{"compound": "CH3OH(ads) → CH3O(ads) + H(ads) on MeCp-covered Ir(211) (1.6 MeCp/nm²)", "system": "cell cross-section 1.82 nm^2", "method": "RPBE//rev-vdW-DF2", "remark": "any barrier to entering the layer is left out", "TS energy vs. gas-phase reactant [eV]": 0.38}
{"compound": "a single In adatom on Si(111), with one H on each top Si atom", "method": "transition-state theory on PBEsol with r2SCAN+rVV10's prefactor", "remark": "the same calculation in r2SCAN+rVV10 missed its lab check on barriers; only a scale, as the barrier is under 3 kT", "single-path hopping rate in the most favorable direction at 250 °C [s⁻¹]": 6.4e+10}
{"compound": "polar orthorhombic (Pca21) ZrO2 with Sc on 12.5% of the cation sites and compensating vacancies on 3.12% of the O sites", "system": "(001) film at +2% biaxial strain, one quasi-random Zr28Sc4O62 cell, uniform polarization reversal with oxygen crossing the cation planes, through Pbcm", "method": "r2SCAN+rVV10", "remark": "the polar phase is strongly distorted", "saddle-point volume per cation site [Å3]": 33.97, "computed bandgap energy (at the transition state) [eV]": 3.5}
{"compound": "monoclinic ZrO2", "system": "Si–Ge complex (SiZr–GeZr), charge +1, spin 1/2, about C1 symmetry, nucleus: Zr with 7 O at 2.04 to 2.29 Å, 2.19 Å from the atom with the most spin", "method": "HSE06", "remark": "the isotropic part is numerically unsure by about 3 MHz; the isotropic part lacks core polarization", "a_iso(⁹¹Zr) [MHz]": 6.33}
{"compound": "α-cristobalite SiO2(101) with 4.9 single silanols per nm²", "system": "band of the O-H stretch of OH bonded to Hf and Si (one mode per cell) at the reacting site after the step O-H* + Hf(OEt)4 → O-Hf(OEt)3* + EtOH, 1.6 nm² cell", "method": "r2SCAN+rVV10", "remark": "the product may have lower forms", "average bond length for the stretching mode [Å]": 0.969, "axial component of the bond's Cartesian interatomic force constant [eV/Å²]": 46.1}
{"compound": "MgF2(110)", "system": "ligand transfer F* + SiHCl(CH3)2 → H* + SiFCl(CH3)2, which hands H to a top Mg atom (originally bonded to 5 F), 1.58 nm² cell", "method": "transition-state theory on rev-vdW-DF2//r2SCAN+rVV10", "remark": "r2SCAN+rVV10 missed its lab check on barriers; a lower path may exist; the barrier may be largely the molecule's release from another site; the products lie above the transition state", "log10 of the reaction rate per free site (s⁻¹) from the gas at 1 Torr and 150 °C": -8.9, "log10 of the reaction rate per free site (s⁻¹) from the gas at 1 Torr and 250 °C": -7.1, "log10 of the reaction rate per free site (s⁻¹) from the gas at 1 Torr and 350 °C": -5.9, "log10(k/s⁻¹) from the adsorbed state at 150 °C": -6.5, "log10(k/s⁻¹) from the adsorbed state at 250 °C": -3.0, "log10(k/s⁻¹) from the adsorbed state at 350 °C": -0.6}
{"compound": "nitrided SiO2 on Si(001)", "system": "Si atom (bonded to 1 F at 1.61 Å and 3 Si at 2.33 to 2.37 Å; bonded to the added F; 0.6 Å into the Si from the interface) at a Si dangling bond (backed by three Si, a model of the Pb1 centre) with added F (charge 0; at the interface) in a stack", "method": "r2SCAN ΔSCF on HSE06 geometries", "remark": "atoms' shifts narrowly missed their lab check; one small model of the interface; the frozen core made Si's shifts 12% too large in test molecules", "defect-induced shift in the Si 2p binding energy of the same atom [eV]": 1.00}
{"compound": "β-Si3N4(0001) slab functionalized with F (6.0 nm⁻²) and NH (6.0 nm⁻²), with HF subsequently adsorbed at 4.0 nm⁻²", "system": "reaction HF(g) → HF(surface, split or whole), 1.50 nm^2 surface supercell", "method": "HSE06//r2SCAN+rVV10", "remark": "not checked against measurements; a rebuilt layer, which a real surface needn't reach", "coverage-averaged reaction energy, 2.7 nm⁻² → this coverage [eV]": -0.87}
{"compound": "amorphous In-Ga oxide (In:Ga = 1:1)", "system": "Ga atom (bonded to 4 O; 2.34 Å from the defect) at two interstitial H from a split H2 (charge 0; as one H on metal and a hydroxyl; the metals nearest to either H are In at 1.8 Å, Ga at 2.3 Å, In at 2.7 Å, In at 2.7 Å and In at 2.8 Å)", "method": "r2SCAN", "remark": "not checked against measurements; a learned potential made the glass; with the core hole its sign may differ", "Ga 1s binding energy shift in the initial-state approximation, relative to the Ga mean in the pristine film [eV]": -0.36, "initial-state chemical shift of the Ga 1s XPS binding energy from the same atom's defect-free value [eV]": -0.08}
{"compound": "aqueous-phase hydrolysis of the Ge-O linkage by H3O⁺ in the Ge(OH)3-OGe(OH)3 cluster representing GeO2", "system": "4 extra explicit H2O, [etchant] = 1 M, associative pathway", "method": "r2SCAN-D4/SMD//B3LYP-D4", "remark": "this method missed its lab check; probably too high, as the hydronium must stay beside the bond", "ΔGPC relative to isolated reactants (T = 25 °C) [kJ/mol]": 20.8}
{"compound": "PH2* → PH* + H* on Al/Cu-terminated η2-CuAl(001) (axes b < c < a)", "method": "RPBE//rev-vdW-DF2", "remark": "not checked against measurements", "surface reaction energy ΔE, each adsorbate in its own cell [eV]": 0.00}
{"compound": "monoclinic HfO2", "space_group": "P21/c", "system": "vacancy–W complex (VO–WHf), charge 0, spin 1, on the O site with 4 Hf at a mean 2.20 Å, about C1 symmetry, nucleus: Hf with 6 O at 2.02 to 2.24 Å, 3.36 Å from the atom with the most spin", "method": "r2SCAN on HSE06 geometries", "spin density integrated over the atom's Voronoi cell [electrons]": -0.008}